{"compound": "GaN", "system": "N-site vacancy paired with a Be dopant on a Ga site (VN–BeGa), defect charge +2, Cs point symmetry", "method": "RPBE at r2SCAN's lattice", "mean distance from Be to 3 N neighbours (for the defect's Be) [Å]": 1.686}